When a film with its surfaces parallel to the (11-20) planes of Ga2PSb (approximately 8 Å thick, with Bi on the outermost Sb sites) is calculated with r2SCAN+D3(BJ), the electron affinity is 3.66 eV.